crystal & system & theory & remark & result \\
\hline
freestanding (011)-oriented Hf$_{0.5}$Zr$_{0.5}$O$_2$ thin film 8 cation layers thick, cut from the ferroelectric orthorhombic Pca2_1 phase & [001] polar axis, alternating Hf/Zr cation planes, F⁻ adsorption on the positive face and F-for-O substitution on the negative face, 3 of each per 75 Å² (1×2) cell & r2SCAN+rVV10 & not checked against measurements & film-center polar displacement along the bulk polar direction divided by the bulk polar displacement 151 %; magnitude of the in-plane relative cation–anion displacement in the middle of the slab 0.306 Å; polar shift of the cation sublattice against the anion sublattice at the slab center, toward the positive face 0.312 Å \\
freestanding (011)-oriented ZrO$_2$ thin film 8 cation layers thick, cut from the ferroelectric orthorhombic Pca2_1 phase & polar axis along c, under +3% biaxial strain, 1 OH⁻ adsorbed on the positive surface and 1 H⁺ on the negative surface per 40 Å² cell & r2SCAN+rVV10 & not checked against measurements & film-center polar displacement along the bulk polar direction divided by the bulk polar displacement 114 %; magnitude of the in-plane relative cation–anion displacement in the middle of the slab 0.202 Å; polar shift of the cation sublattice against the anion sublattice at the slab center, toward the positive face 0.201 Å \\
freestanding (100)-oriented HfO$_2$ thin film 8 cation layers thick, cut from the ferroelectric orthorhombic Pca2_1 phase & polar axis along c, clean surfaces & r2SCAN+rVV10 & not checked against measurements & film-center polar displacement along the bulk polar direction divided by the bulk polar displacement 92 %; magnitude of the in-plane relative cation–anion displacement in the middle of the slab 0.263 Å; mid-film cation–anion polar displacement (out-of-plane magnitude) 0.000 Å \\
a free-standing (10-10) film of 6 cation layers cut from wurtzite (P63mc) ZnO & 2×1 cell, with 1 × (3 O replaced by 2 N) on each face per 34 Å² cell & r2SCAN+rVV10 & not checked against measurements & film-center polar displacement along the bulk polar direction divided by the bulk polar displacement 99 %; magnitude of the in-plane relative cation–anion displacement in the middle of the slab 0.619 Å; mid-film cation–anion polar displacement (out-of-plane magnitude) 0.000 Å \\